{"formula": "dissociative electron capture by gaseous BF2(NH2) to give BF(NH2) + F⁻", "xc": "PBE0-D3(BJ)//ωB97X-D3(BJ)", "remark": "not checked against measurements", "0 K thermochemical limit for the reaction [eV]": 3.88}
{"formula": "gas-phase dissociative electron attachment e⁻ + TiCp2Me → TiCp2 + CH3⁻", "xc": "ωB97M-V//ωB97X-D3(BJ)", "remark": "not checked against measurements", "0 K thermochemical limit for the reaction [eV]": 2.03}
{"formula": "dissociative electron capture by gaseous Mo(CF3)F5 to give Mo(CF3)F4 + F⁻", "xc": "PBE0-D3(BJ)//ωB97X-D3(BJ)", "remark": "not checked against measurements", "0 K thermochemical limit for the reaction [eV]": 0.15}
{"formula": "the gas-phase dissociative ionization e⁻ + W(CO)4(PH3) → W(CO)3(PH3) + CO⁺ + 2 e⁻", "xc": "PBE0-D3(BJ)//ωB97X-D3(BJ)", "remark": "not checked against measurements", "0 K thermochemical limit for the reaction [eV]": 16.05}
{"formula": "dissociative electron capture by gaseous CF3CF=CHF to yield CF3CFCF and H⁻", "case": "parent molecule: (Z)-1,2,3,3,3-pentafluoropropene", "xc": "PBE0-D3(BJ)//ωB97X-D3(BJ)", "remark": "not checked against measurements", "0 K thermochemical limit for the reaction [eV]": 4.21}
{"formula": "gas-phase dissociative ionization e⁻ + C6H5Cl → C6H4Cl (SMILES Clc1[c]cccc1) + H⁺ + 2 e⁻", "case": "parent molecule: chlorobenzene", "xc": "CCSD(T)//ωB97X-D3(BJ)", "0 K thermochemical limit for the reaction [eV]": 18.48}
{"formula": "gas-phase ion-pair formation e⁻ + BMe2Br → BMe2⁺ + Br⁻ + e⁻", "xc": "B2GP-PLYP-D3(BJ)//ωB97X-D3(BJ)", "remark": "not checked against measurements", "0 K thermochemical limit for the reaction [eV]": 7.26}
{"formula": "dissociative electron attachment to gas-phase PdCl yielding Cl⁻ and Pd", "xc": "r2SCAN-D4//ωB97X-D3(BJ)", "remark": "not checked against measurements", "0 K thermochemical limit for the reaction [eV]": -0.34}
{"formula": "gas-phase ion-pair formation e⁻ + Et2S → CH3CHSCH2CH3⁺ + H⁻ + e⁻", "case": "parent molecule: diethyl sulfide", "xc": "CCSD(T)//ωB97X-D3(BJ)", "remark": "not checked against measurements", "0 K thermochemical limit for the reaction [eV]": 9.53}
{"formula": "gas-phase dissociative ionization e⁻ + Hf(OMe)4(CO) → Hf(OMe)3(CO)⁺ + OCH3 + 2 e⁻", "xc": "ωB97M-V//ωB97X-D3(BJ)", "remark": "not checked against measurements", "0 K thermochemical limit for the reaction [eV]": 10.02}
{"formula": "the gas-phase dissociative ionization e⁻ + HfF(OH)3 → HfF(OH)2⁺ + OH + 2 e⁻", "xc": "B2GP-PLYP-D3(BJ)//ωB97X-D3(BJ)", "remark": "not checked against measurements", "0 K thermochemical limit for the reaction [eV]": 12.62}
{"formula": "gas-phase dissociative electron attachment e⁻ + GeMe2Br → GeMeBr⁻ + CH3", "xc": "ωB97M-V//ωB97X-D3(BJ)", "remark": "not checked against measurements", "0 K thermochemical limit for the reaction [eV]": 0.59}
{"formula": "non-resonant production of the fragment ion pair Ti⁻ + NH3⁺ by electron impact on gaseous Ti(NH3)", "xc": "B2GP-PLYP-D3(BJ)//ωB97X-D3(BJ)", "remark": "not checked against measurements", "0 K thermochemical limit for the reaction [eV]": 10.77}
{"formula": "appearance of H⁺ from gaseous ZrHF3 under electron impact (co-products: ZrF3 + 2 e⁻)", "xc": "CCSD(T)//ωB97X-D3(BJ)", "remark": "not checked against measurements", "0 K thermochemical limit for the reaction [eV]": 16.75}
{"formula": "dissociative electron attachment to gas-phase TeH(SH) yielding Te(SH)⁻ + H", "xc": "B2GP-PLYP-D3(BJ)//ωB97X-D3(BJ)", "remark": "not checked against measurements", "0 K thermochemical limit for the reaction [eV]": 0.51}
{"formula": "gas-phase dissociative ionization e⁻ + BMe2Br → BMeBr⁺ + CH3 + 2 e⁻", "xc": "B2GP-PLYP-D3(BJ)//ωB97X-D3(BJ)", "remark": "not checked against measurements", "0 K thermochemical limit for the reaction [eV]": 10.96}
{"formula": "gas-phase dissociative ionization e⁻ + MnMe(CO)3 → Mn(CO)3 + CH3⁺ + 2 e⁻", "xc": "r2SCAN-D4//ωB97X-D3(BJ)", "remark": "not checked against measurements; a ground state's spin is unsure", "0 K thermochemical limit for the reaction [eV]": 12.29}
{"formula": "gas-phase electron-impact dissociative ionization e + NbCl3 → NbCl2⁺ + Cl + 2e", "xc": "r2SCAN-D4//ωB97X-D3(BJ)", "remark": "not checked against measurements", "0 K thermochemical limit for the reaction [eV]": 12.39}
{"formula": "gas-phase dissociative electron attachment e⁻ + ZnEt(OH) → ZnEt + OH⁻", "xc": "r2SCAN-D4//ωB97X-D3(BJ)", "remark": "not checked against measurements", "0 K thermochemical limit for the reaction [eV]": 2.59}
{"formula": "the gas-phase dissociative ionization e⁻ + Te(NH2) → Te + NH2⁺ + 2 e⁻", "xc": "PBE0-D3(BJ)//ωB97X-D3(BJ)", "remark": "not checked against measurements", "0 K thermochemical limit for the reaction [eV]": 13.36}
{"formula": "dissociative electron attachment to gas-phase TiHCl3 yielding TiHCl2⁻ + Cl", "xc": "CCSD(T)//ωB97X-D3(BJ)", "remark": "not checked against measurements; a large triples correction", "0 K thermochemical limit for the reaction [eV]": 2.59}
{"formula": "gas-phase electron-impact dissociative ionization e + SnCl2(NH3) → SnCl(NH3)⁺ + Cl + 2e", "xc": "ωB97M-V//ωB97X-D3(BJ)", "remark": "not checked against measurements", "0 K thermochemical limit for the reaction [eV]": 10.32}
{"formula": "gas-phase dissociative ionization e⁻ + dmamp → CH2NMe2⁺ + Me2CO + 2 e⁻", "case": "parent molecule: 1-dimethylamino-2-methyl-2-propoxyl radical", "xc": "CCSD(T)//ωB97X-D3(BJ)", "remark": "not checked against measurements", "0 K thermochemical limit for the reaction [eV]": 5.18}
{"formula": "gas-phase dissociative electron attachment e⁻ + Ga(NMe2)3 → Ga(NMe2)2⁻ + NMe2", "xc": "ωB97M-V//ωB97X-D3(BJ)", "remark": "not checked against measurements", "0 K thermochemical limit for the reaction [eV]": 1.49}